Calculated properties

When Al(C2H5)2Cp adsorbed on Al-terminated RuAl(100) is calculated with rev-vdW-DF2 (remark: this method missed its lab check), the formation energy (against Al(C2H5)2Cp(g)) is -1.81 eV and the formation energy (against Al(s), CH4(g) and H2(g)) is 6.82 eV.

We ran ωB97M-V//PBE0-D3(BJ) on the gas-phase reaction YCp3(OH2) → YCp3 + H2O (remark: not checked against measurements) and found that its bond dissociation enthalpy at 298 K is 52.1 kJ/mol, its Gibbs energy of reaction at 298 K and 1 bar is 17 kJ/mol, its Gibbs energy of reaction at 500 K and 1 bar is -7 kJ/mol and its Gibbs energy of reaction at 700 K and 1 bar is -30 kJ/mol.